Simulation summary

- ordered Bi2Se1.25S0.25Te1.5 [No. 6]: HSE06+D3(BJ) (remark: doubtful: it includes the strain energy of another functional's geometry) formation energy referenced to the R3m phases of Bi4Se3Te3 and Bi4S3Te3 0.224 meV per atom
- Sn3O4 [P21/c], sheet, 2 layers: r2SCAN+rVV10 E_vac − E_CBM 3.0 eV
- 8H-CSi [No. 186], cadmium atom occupying a silicon lattice site (site 3 of 4), 3.12% Cd: DFT (PBEsol) (remark: doubtful: the moment doesn't fit the electron count, so bands are partly filled on this k-mesh) total magnetic moment per cell 0.625 μB, maximum site-projected spin moment 0.048 μB
- Zr4AsN2S [P-6m2], (11-20) surface, 8.4 Å film: vdW-DF2 near-Fermi-level density of states (DOS, window half-width ≈ 0.2 eV) 0.539 states/eV per atom
- 2H-S2Sn: r2SCAN+D3(BJ) lattice parameter a 3.658 angstrom, c-axis lattice parameter 5.942 angstrom [observed: a = 3.649, c = 5.902 Å (CdI2 type, single crystal, X-ray diffraction)]
- Cd2OS [No. 36], (110) slab, 10.5 Å film: r2SCAN+SOC (remark: doubtful: the cells may differ in a second way, such as a distortion that only some of them made, so their differences needn't come from the stated change) E_vac − E_CBM 4.8 eV
- ordered YSc1.5Al0.5N3 [No. 6]: GW (G0W0 from r2SCAN) theoretical largest spacing between adjacent energy levels near the Fermi level 0.939 eV, theoretical occupied-unoccupied gap 0.939 eV
- stannite Cu2ZnGeS4 [I-42m], In substituting for Ge, 1 in 5: HSE06 hybrid DFT (remark: doubtful: it includes the strain energy of another functional's geometry) substitution energy 0.2 eV
- GeLaRh, (11-20) slab, about 8 Å thick (on the ordered crystal's own axes), with Sn for the outermost Ge: r2SCAN meta-GGA vacuum work function 4.0 eV
- Ga2NP [Cm], neutral Li interstitial, 24-atom cell: DFT (PBEsol) near-Fermi-level density of states (DOS, window half-width ≈ 0.4 eV) 0.137 states/eV per atom
- S3Sc2 [No. 70], antimony atom occupying a scandium lattice site (site 1 of 2), 1 in 16: r2SCAN meta-GGA substitution energy 5.2 eV
- I3Tl [No. 62]: DFT (PBEsol) enthalpy of formation -0.5 eV/atom
- Ga2In3Sn2 [No. 12], (100) slab, 10.2 Å film: MS0 theoretical E_gap 0.0 eV
- Mg2Zn5O7 [C2/m], Cd substituting for Zn (site 1 of 3), 1 in 15: vdW-DF2 (remark: doubtful: it includes the strain energy of another functional's geometry) substitution energy 1.1 eV
- O8P2SrV [No. 12], neutral oxygen vacancy (site 3 of 3), 48-atom cell, from the pure elements: BEEF-vdW (remark: doubtful: it includes the strain energy of another functional's geometry) defect formation enthalpy ΔHf 4.2 eV
- Co4Ge6Mg [No. 121], (001) slab, 12.9 Å film: vdW-DF3-opt2 near-Fermi-level density of states (DOS, window half-width ≈ 0.2 eV) 0.413 states/eV per atom
- C2N3Ti4V [No. 160], sulfur atom occupying a nitrogen lattice site (site 3 of 3), 1 in 12: SOGGA11 (remark: doubtful: it includes the strain energy of another functional's geometry) substitution energy 1.7 eV
- BiCl6CsMn [No. 149], (11-20) slab, 6.8 Å film: AM05 (remark: doubtful: it includes the strain energy of another functional's geometry) E_surf 0.1 J m-2
- O4TaY [No. 109]: SevenNet-0 (machine-learned potential) single-crystal elastic constant C44 67.59 GPa, Poisson's ratio (Voigt–Reuss–Hill average) 0.340, polycrystalline longitudinal sound velocity 6.086 km s⁻¹, polycrystalline transverse sound velocity 3.000 km s⁻¹, Debye temperature (elastic) 420.4 K
- Ir3Ru [No. 123], (110) slab, 3.8 Å film: r2SCAN meta-GGA E_surf 3.2 J m-2
- Se3Sn2Sr [No. 164], chlorine atom occupying a selenium lattice site (next to 6 Sn), 1 in 12: HSE06 hybrid DFT (remark: doubtful: it includes the strain energy of another functional's geometry) substitution energy 0.5 eV
- CsH4KPd [No. 119], (100) slab, 6.1 Å film: HSE06 hybrid DFT E_surf 0.1 J m-2
- MoSiTa [No. 62], (001) slab, 8.0 Å film: DFT (PBEsol) vacuum work function 4.6 eV
- AuBiSn [No. 216]: vdW-DF-C09 (remark: doubtful) near-Fermi-level density of states (DOS, window half-width ≈ 0.2 eV) 0.396 states/eV per atom
- RbS4TlY2 [No. 187], (11-20) slab, 6.0 Å film: HSE06 hybrid DFT theoretical E_gap 2.8 eV
- AlGaNP [No. 26], (110) slab, 15.2 Å film: OFR2 theoretical minimum direct band gap 1.068 eV
- Cu2O8Ti3 [No. 12], neutral titanium vacancy (site 2 of 2), 26-atom cell: WC (remark: not the ground state; doubtful: the moment doesn't fit the electron count, so bands are partly filled on this k-mesh) total magnetic moment per cell 2.204 μB, maximum site-projected spin moment 0.421 μB
- LaAg3In2 [P63/mmc], neutral In-on-Ag antisite (11-fold site), 36-atom cell: r2SCAN meta-GGA near-Fermi-level density of states (DOS, window half-width ≈ 0.4 eV) 0.382 states/eV per atom
- InNp2Pt2 [No. 127], (100) slab, 3.8 Å film: DFT (PBEsol) (remark: not the ground state) vacuum work function 3.4 eV
- CaN6Y3Zr2 [No. 12]: r2SCAN meta-GGA near-Fermi-level density of states (DOS, window half-width ≈ 0.4 eV) 0.143 states/eV per atom
- ordered In0.375Ga0.25Al0.375As [No. 8], tin atom occupying a gallium lattice site (site 1 of 2), 1 in 6: MACE-MPA-0+D3(BJ) (machine-learned potential) substitution energy 0.7 eV
- Si8Ti5W3 [No. 25], neutral silicon vacancy (site 3 of 4), 32-atom cell: HISS+SOC near-Fermi-level density of states (DOS, window half-width ≈ 0.4 eV) 0.392 states/eV per atom